Simulation summary

- RhBiS (P2_13): r2SCAN+rVV10 atomic volume 19.5 A^3/atom